{"compound": "Dy2PtAl6Si4", "space_group": "R-3m", "method": "DFT-PBE", "remark": "4f moments left out", "net magnetization [μB per atom]": 0.00}
{"compound": "MgZrN2", "space_group": "I41/amd", "method": "DFT-HSE06", "net magnetization [μB per atom]": 0.00}